Simulation summary

crystal, symmetry, method, remark, result
ScAl, No. 99, DFT-r2SCAN, the magnetic order is undecided, largest atom-resolved magnetic moment 0.62 Bohr magnetons; saturation magnetisation μ_0M_s 0.04 T; magnitude of the spin polarisation P at the Fermi energy 4 %
TlFe(CO3)(SeO3), P31c, r²SCAN+U+rVV10, -, largest atom-resolved magnetic moment 3.99 Bohr magnetons; saturation magnetisation μ_0M_s 0.00 T; FM stabilisation energy against the most favourable competing order -22 meV per magnetic atom
VAs, P63/mmc, r²SCAN+rVV10, -, largest atom-resolved magnetic moment 1.53 Bohr magnetons; saturation magnetisation μ_0M_s 0.00 T; magnitude of the spin polarisation P at the Fermi energy 0.00 %; FM stabilisation energy against the most favourable competing order -94 meV per magnetic atom
Sc₃SbTe, No. 129, DFT-r2SCAN, the magnetic order is undecided, largest atom-resolved magnetic moment 0.33 Bohr magnetons; saturation magnetisation μ_0M_s 0.00 T; magnitude of the spin polarisation P at the Fermi energy 0.00 %; FM stabilisation energy against the most favourable competing order 0.0 meV per magnetic atom
KGdO₂, No. 166, DFT-HSE06, -, largest atom-resolved magnetic moment 6.88 Bohr magnetons; saturation magnetisation μ_0M_s 0.00 T; FM stabilisation energy against the most favourable competing order -2 meV per magnetic atom
Mn2FeN3, I4/mmm, DFT-r2SCAN, -, largest atom-resolved magnetic moment 3.38 Bohr magnetons; saturation magnetisation μ_0M_s 0.00 T; magnitude of the spin polarisation P at the Fermi energy 0.00 %; FM stabilisation energy against the most favourable competing order -68 meV per magnetic atom
Ca₇GdOF₁₅, No. 187, DFT-r2SCAN, the magnetic order is undecided, largest atom-resolved magnetic moment 6.67 Bohr magnetons
ScVO3, R-3, DFT-r2SCAN, the magnetic order is undecided, largest atom-resolved magnetic moment 1.52 Bohr magnetons; saturation magnetisation μ_0M_s 0.43 T; FM stabilisation energy against the most favourable competing order -1 meV per magnetic atom
Sr₃Ca₂As₃, No. 193, r²SCAN+rVV10, the magnetic order is undecided, largest atom-resolved magnetic moment 0.06 Bohr magnetons; saturation magnetisation μ_0M_s 0.05 T; magnitude of the spin polarisation P at the Fermi energy 29 %
ThCr₄C₄, No. 87, DFT-r2SCAN, -, largest atom-resolved magnetic moment 1.39 Bohr magnetons; saturation magnetisation μ_0M_s 0.00 T; magnitude of the spin polarisation P at the Fermi energy 0.00 %; FM stabilisation energy against the most favourable competing order -22 meV per magnetic atom
PbTcO₃, No. 15, DFT-r2SCAN, -, largest atom-resolved magnetic moment 1.49 Bohr magnetons; saturation magnetisation μ_0M_s 0.00 T; FM stabilisation energy against the most favourable competing order -242 meV per magnetic atom
La2AuSi2, C2/m, DFT-r2SCAN, -, largest atom-resolved magnetic moment 0.06 Bohr magnetons; saturation magnetisation μ_0M_s 0.00 T; magnitude of the spin polarisation P at the Fermi energy 0.00 %
Ni₁₁Fe₂O₁₄, No. 2, DFT-HSE06, -, largest atom-resolved magnetic moment 3.99 Bohr magnetons; saturation magnetisation μ_0M_s 0.37 T; FM stabilisation energy against the most favourable competing order -99 meV per magnetic atom
MnTi₄GeO₁₂, No. 65, r²SCAN+U, -, largest atom-resolved magnetic moment 2.59 Bohr magnetons; saturation magnetisation μ_0M_s 0.00 T; FM stabilisation energy against the most favourable competing order -4 meV per magnetic atom
Ba₂MnO₃, No. 62, r²SCAN+U, -, largest atom-resolved magnetic moment 3.84 Bohr magnetons; saturation magnetisation μ_0M_s 0.00 T; FM stabilisation energy against the most favourable competing order -35 meV per magnetic atom
In18GeSb6S35, Pm, HSEsol, the magnetic order is undecided, largest atom-resolved magnetic moment 0.32 Bohr magnetons; saturation magnetisation μ_0M_s 0.02 T